Computed values

According to HSE06 hybrid DFT, the Mg–La complex (Mg_Hf–La_Hf) in hafnium oxide in Pca21 (charge 0, spin 1/2, about C1 symmetry, nucleus: O with 3 Hf at 2.05 to 2.24 Å, 2.48 Å from the atom with the most spin) (remark: the electron may be partly the host's own) has a smallest-magnitude principal value of the ¹⁷O hyperfine tensor of -3.73 MHz, an oxygen-17 hyperfine interaction tensor eigenvalue with the middle absolute value of -4.14 MHz, a largest-magnitude principal value of the ¹⁷O hyperfine tensor of -63.1 MHz and a core correction A_1c to the ¹⁷O Fermi-contact hyperfine coupling of 16.7 MHz.

According to HSE06 hybrid DFT, Cl on O's site next to interstitial O in α-Al2O3 in R-3c (charge 0, spin 1/2, about C1 symmetry, nucleus: O with 4 Al at 1.78 to 2.03 Å, 2.2 Å from the atom with the most spin) (remark: this charge is never the stable one) has a smallest-magnitude principal value of the ¹⁷O hyperfine tensor of -17.5 MHz, an oxygen-17 hyperfine interaction tensor eigenvalue with the middle absolute value of -17.5 MHz, a largest-magnitude principal value of the ¹⁷O hyperfine tensor of -35.6 MHz and a core correction A_1c to the ¹⁷O Fermi-contact hyperfine coupling of 4.38 MHz.